First-principles data

rev-vdW-DF2 predicts that an antiparallel bilayer of GaSe-type AlSe on SnS2 sliding from AbC AccA to AbC BaaB stacking (stacking order: bottom → top, anions: uppercase, in-plane lattices: strained to match) (remark: not checked against measurements; sensitive to the choice of valence shells) has an interlayer binding energy (in AbC AccA stacking) of 16.86 meV/Å², an interlayer sliding barrier for sliding away from AbC AccA stacking of 18.98 meV per unit cell, an energy barrier per interface area for sliding out of AbC AccA stacking of 1.587 meV/Å², an energy barrier to sliding out of AbC BaaB stacking of 11.79 meV per unit cell and a peak τ along the sliding path out of AbC AccA stacking of 340 MPa.
optB86b-vdW gives a 3-layer stack of WSi2N4 in AbBcBbA BaAcAaB AbBcBbA stacking (bottom-up stacking notation, uppercase anions) (remark: not checked against measurements; this method probably binds layers somewhat too strongly) an Eb per interface of 30.07 meV/Å².